Computed values

Q: What does HSE06 give for Zr$_{2}$S (#194) (under uniaxial strain of +1.5% in the [0001] direction) (remark: without LO-TO splitting)?
A: The highest zone-center phonon frequency is 321 cm-1.

Q: What does HSE06 give for Ti$_{3}$Si$_{4}$C$_{7}$ (#160)?
A: The theoretical band gap is 1.51 eV.

Task: estimate the GFN1-xTB (tight binding) result for Ga$_{3}$Al$_{2}$P$_{3}$As$_{2}$ (#44) (remark: without LO-TO splitting).
Answer: highest zone-center phonon frequency 395 cm-1

Task: estimate the HISS result for MnHfF6 (R-3).
Answer: mean electron effective mass 0.62 m_e

Q: What does HSE06 give for Ni5Ge (C2/m)?
A: The theoretical band gap is 0.00 eV.

Task: estimate the r2SCAN result for manganese fluorotitanate (#148).
Answer: volume 13.8 Å³/atom

Task: estimate the LDA result for Sc$_{3}$Ir$_{2}$Zn (#123).
Answer: formation energy -0.86 eV/atom

Q: What does vdW-DF3-opt2 give for Ti$_{4}$Pt$_{4}$In$_{2}$BiSb (#82)?
A: The hole mass (harmonic mean over directions) is 0.764 m_e.

Q: What does r2SCAN give for TaTiSi$_{2}$ (#31) (in the ZrTiSi$_{2}$ lattice)?
A: The electron-phonon coupling constant λ is 0.492 and the electrons' mean free path at 300 K is 4.403 nm.

Q: What does PBEsol give for ordered Ba<sub>0.5</sub>Ca<sub>0.5</sub>O (Pmma, No. 51) (remark: doubtful: two programs disagree under PBEsol)?
A: The energy of mixing from BaO and CaO in the P63/mmc structure is 159.3 meV/atom.

Q: What does r2SCAN give for TaNb4Mo (Cmmm) (+1% uniaxial strain along [100])?
A: The volume is 17.6 Å³/atom.

Q: What does PBEsol+SOC give for MgSn$_{3}$Se$_{4}$ (#65) (remark: doubtful: it includes the strain energy of another functional's geometry)?
A: The formation energy is -0.61 eV/atom.

Q: What does HSE06+D3 give for TeF6 (Im-3m) (at 8 GPa)?
A: The theoretical band gap is 7.45 eV.

Q: What does PET-OMat-S (machine-learned potential) give for Li$_{2}$Ga$_{2}$Se$_{3}$Te (#5) ((010) plane strained biaxially by -2%)?
A: The volume is 25.1 Å³/atom.

Task: estimate the optB88-vdW result for Sc3TiIn4 (I4/mmm).
Answer: net magnetic moment 0.19 μB/atom

Q: What does r²SCAN+D3(BJ) give for Hf4TiS6Se4 (P3m1)?
A: The lowest optical phonon at the zone centre (negative if imaginary) is 12.95 cm⁻¹.

Q: What does HSE06 give for D022 TaNi3 (I4/mmm) (-2.4% biaxial strain in the (001) plane)?
A: The theoretical band gap is 0.00 eV.

Task: estimate the LDA result for SrMgAu2Si2 (P-3m1).
Answer: volume 19.4 Å³/atom

Q: What does PBEsol give for SrMg$_{2}$Sn$_{2}$ (#139) (under uniaxial strain of +2.4% in the [110] direction)?
A: The density of states within about 0.2 eV of the Fermi level is 0.368 states/eV per atom, the energy relative to the unstrained cell is 1.989 meV/atom and the uniaxial stress, positive in tension is 0.977 GPa.

Task: estimate the AM05 result for CaMo2O4 (I41/amd) (+3.6% uniaxial strain along [100], other dimensions held).
Answer: largest spin moment on one atom 1.641 μB

Q: What does EV93 give for SnZnSe$_{2}$ (#160)?
A: The hole mass (harmonic mean over directions) is 0.404 m_e.

Task: estimate the PBEsol result for SrSnH$_{6}$ (#225).
Answer: bulk modulus 26 GPa

Task: estimate the PBEsol result for platinum monoboride (#63) (remark: without LO-TO splitting).
Answer: highest zone-center phonon frequency 707 cm-1

Task: estimate the N12-SX result for Hg$_{2}$InAlI$_{4}$ (#1) ((001) plane strained biaxially by +1.5%).
Answer: theoretical smallest direct gap 2.299 eV